Calculated properties

Calculations on Sr2PdAu3Bi4 [P-4m2] with r²SCAN+rVV10 yield an atomic volume of 27 Å^3/atom.
Calculations on rhombohedral CaBi2MnO6 [R3, #146] with r²SCAN+U yield an average spin moment per Mn atom including induced moments of 3 μB.
Calculations on Ru2GaGe [P4/mmm] with DFT (r2SCAN) yield a ruthenium electric field gradient (V_zz) of -0.18 ×10²¹ V/m², an EFG asymmetry parameter η at the Ru site of 0.00, a Ru quadrupolar coupling magnitude of 1.98 MHz, a highest zero-field quadrupole resonance frequency of the Ru nuclei of 0.595 MHz, a gallium electric field gradient (V_zz) of 0.96 ×10²¹ V/m² and an EFG asymmetry parameter η at the Ga site of 0.00.
With hybrid DFT (HSE06), we obtain for monoclinic C16H10Se4 [P21/c, #14] a computed E_g (direct) of 1.85 eV and a computed fundamental gap including spin–orbit effects of 1.75 eV.